GeSi5 (010) surface (space group P21/m, no. 11), d_slab = 3.9 Å, hydrogen termination
functional: HSE03
electron affinity: 2.7 eV

NaSrAs (110) surface (space group F-43m, no. 216), 12.6 Å thick film
functional: revTPSS
electron affinity: 2.6 eV

Mg2CdTe3 (space group Cc), (010) surface, 6.8 Å film
functional: TASK
electron affinity: 2.6 eV

half-Heusler LiZnAs (110) surface, 16.6 Å thick film
functional: HISS+SOC
electron affinity: 2.7 eV

InTaOBr4 (space group C2, no. 5), nanosheet, 2-layer
functional: r²SCAN+rVV10
electron affinity: 5.2 eV

BiInSb2Te6 (space group Pm), sheet, 2 layers
functional: MGGAC
remark: doubtful
electron affinity: 4.8 eV

Ga3P2As (space group C2/m), (100) surface, 11.8 Å film
functional: OFR2
electron affinity: 3.9 eV

SrLaAsS (11-20) surface (space group R3m, no. 160), 8.6 Å thick film
functional: SCAN
electron affinity: 2.6 eV

KIrF6 (11-20) surface (space group R-3m, no. 166), 11.4 Å thick film
functional: HISS
electron affinity: 7.0 eV

LaH2I (space group P-3m1), sheet, 1 layer
functional: rVV10
electron affinity: 4.0 eV

Ba2TeH2 (101) surface (space group I4/mmm, no. 139), 12.4 Å thick film
functional: LDA
electron affinity: 1.4 eV

FrAuSe (100) surface (space group Cmcm, no. 63), 10.9 Å thick film
functional: r²SCAN+D4
electron affinity: 2.1 eV

CdZn3S4 (11-20) surface (space group R3m, no. 160), 3.9 Å thick film
functional: HSE06
electron affinity: 3.1 eV

FrOsF6 (11-20) surface (space group R-3, no. 148), 4.0 Å thick film
functional: PBEsol
electron affinity: 5.1 eV

TeSe2 (space group C2, no. 5), nanosheet, 3-layer
functional: rVV10
electron affinity: 4.3 eV

CdSnSb2 (110) surface (space group I-42d, no. 122), 4.6 Å thick film
functional: HSE06
electron affinity: 4.1 eV

NaAgC2 (110) surface (space group P4/mmm, no. 123), 10.5 Å thick film
functional: PBEsol+D3(BJ)
electron affinity: 3.7 eV

carbon nitride imide (HC2N3), (110) facet, 7.7 Å thick film
functional: r²SCAN+D3(BJ)-ATM
electron affinity: 3.4 eV

Sn3S4Se2, neutral Se-on-Sn antisite (next to 5 S and 1 Se) in a sheet, 27-atom cell
functional: HSE06@PBE
electron affinity: 4.7 eV

MgCdZnS3 (space group P63mc), (10-10) surface, 3.4 Å film
functional: HSE06
electron affinity: 3.3 eV

Y2HfO5 (001) surface (space group Cmcm, no. 63), 5.4 Å thick film
functional: r²SCAN
electron affinity: 1.1 eV

SrCaI4 (space group P2/m), sheet, 1 layer
functional: PBEsol+D3
electron affinity: 2.9 eV

SnSiGe2 (110) surface (space group Imm2, no. 44), d_slab = 11.8 Å, hydrogen termination
functional: HSEsol
electron affinity: 3.3 eV

Sn2PtS6 (space group C2/m), sheet, 2 layers
functional: mBEEF
electron affinity: 5.0 eV

Ca2NbN3 (001) surface (space group C2/c, no. 15), 10.5 Å thick film
functional: LDA
electron affinity: 1.7 eV

Ga2Al2NP3 (11-20) surface (space group P3m1, no. 156), 9.2 Å thick film
functional: HSE12
electron affinity: 3.4 eV

SrMgSn (010) surface (space group Pnma, no. 62), 7.3 Å thick film
functional: mBEEF
electron affinity: 3.6 eV

In3Ga3S2Te4 (space group Cm, no. 8), nanosheet, 1L
functional: r²SCAN+D3(BJ)
electron affinity: 4.0 eV

PbBiO2Cl (space group Cmcm), (110) surface, 5.1 Å film
functional: HSEsol
electron affinity: 2.2 eV

Hf3TiSe8 (space group P2/m, no. 10), nanosheet, 2-layer
functional: HSE06+D3
electron affinity: 5.1 eV

Sb3AsS6, neutral sulfur vacancy (site 5 of 6) in a sheet, 40-atom host supercell
functional: HISS
remark: doubtful
electron affinity: 4.3 eV

t-LaNbO4 (101) surface, 14.6 Å thick film
functional: r²SCAN+rVV10+SOC
electron affinity: 0.9 eV